Simulation summary

Crystal & Symmetry & Functional & Remark & Highest optical phonon frequency at Γ [1/cm] \\
\hline
SnCa2Ba3S6 & No. 5 & r²SCAN & without LO-TO splitting & 256 \\